First-principles data

With ωB97M-V/SMD//B3LYP-D4, we obtain for the first transition state in the aqueous cleavage of the Al-Sb bond of Al(OH)2(H2O)-SbH2 (a cluster model of AlSb) by HF (3 further explicit waters, etchant at 1 mol/L, a path on which the metal first binds the new group; at this point: Al-F forms and H transfer) an Al-Sb WBO (bond to leaving group) of 0.82, an intrinsic atomic orbital partial charge on the central aluminum atom of 1.24 e, a leaving Sb atom charge (IAO) of -0.13 e and a Wiberg bond order of the Al–F bond being formed of 0.15.
Calculations on transition state 1 in the aqueous-phase Al–Sb scission of the AlSb model cluster Al(OH)2(H2O)-SbH2 by H3PO4 (3 further explicit waters, etchant at 1 mol/L, a path on which the metal first binds the new group; at this point: Al-O forms) with ωB97M-V/SMD//B3LYP-D4 yield an Al-Sb WBO (bond to leaving group) of 0.93, an intrinsic atomic orbital partial charge on the central aluminum atom of 1.22 e, a leaving Sb atom charge (IAO) of -0.02 e and a Wiberg bond order of the Al–O bond being formed of 0.15.
With ωB97M-V/SMD//B3LYP-D4, we obtain for the AlSb model cluster Al(OH)2(H2O)-SbH2 at the second transition state of its aluminum–antimony bond scission by H3PO4 in aqueous medium (3 further explicit waters, etchant at 1 mol/L, a path on which the metal first binds the new group; at this point: Al-Sb breaks) an Al-Sb WBO (bond to leaving group) of 0.26, an intrinsic atomic orbital partial charge on the central aluminum atom of 1.50 e and a leaving Sb atom charge (IAO) of -0.45 e.